compound; symmetry; system; theory; remark; theoretical band gap [eV]
rhombohedral H₄MnSb₃NS₆; R3, rhombohedral; -; DFT-HSE06; -; 2.3
CO2; C2/c; at 3 GPa; r2SCAN+D3(BJ); -; 7.3
rhombohedral Ca₂TaTiO₆; R3, rhombohedral; using the Ca₂TaPbO₆ cell parameters; PBEsol+DMFT; -; 0.6
tetragonal Au₂Bi₂ZrO₄Se₂; I4/mmm, tetragonal; -; r2SCAN+D3(BJ); -; 0.6
orthorhombic Bi₃NbO₇; C222₁, orthorhombic; -; DD-RSH-CAM; -; 3.4
tetragonal Ti₂Cu₂GeSiSb₂; P-4m2, tetragonal; -; WC; -; 0.0
InGa5Te3Se3; Cm; -; rev-vdW-DF2; -; 0.7
HfTiNb2Si8; P2; -; WC; -; 0.0
trigonal ordered Sn₀.₀₆₂₅Ge₀.₈₇₅Si₀.₀₆₂₅; P3m1, trigonal; -; SCAN; -; 0.0
GeH3BCl5NSi; P21/m; -; HSE12; -; 6.8
trigonal ZrSn₂Te₆; P-31c, trigonal; -; HSE06+D3(BJ); -; 0.0
rocksalt LaN; -; pressurized to 6 GPa; DFT-HSE06; doubtful: the result may have an error that comes from the set-up or the analysis; 0.6
triclinic CaLa₃Pt₂Si₂; P-1, triclinic; -; DFT-HSE06; -; 0.0
MoCl6; P-31m; -; TPSS; -; 1.0
rhombohedral CTe₂; R-3m, rhombohedral; -; HSE06+D3; -; 1.8
BaVAs2O8; C2/m; -; PBEsol+DMFT; -; 0.5
La2YSbAs; Pmc21; -; DFT-r2SCAN; -; 0.0
tetragonal V₂Mn₄GeSi; P4/mmm, tetragonal; ordered P4/mmm structure with 33% unlike-atom pairs; DFT-HSE06; -; 0.0
cubic CuIr₇; Fm-3m, cubic; under biaxial strain of -3% in the (001) plane, other dimensions fixed; HISS+SOC; -; 0.0
monoclinic WMo₂Al₈; C2/m, monoclinic; -; DFT-PBEsol; -; 0.0
tetragonal Cr₇Ir; P4/mmm, tetragonal; using the Co₇Ir cell parameters; PBEsol+DMFT; -; 0.0
PtTeSe; Pmn21; -; M06-SX; -; 0.0
tetragonal Sc₄ZrAg₅; P4/mmm, tetragonal; -; HSE12s; -; 0.0
tetragonal ordered Cd₀.₅Zn₀.₅Te; P-4m2, tetragonal; +2% axial strain in the [110] direction; DFT-HSE06; -; 1.7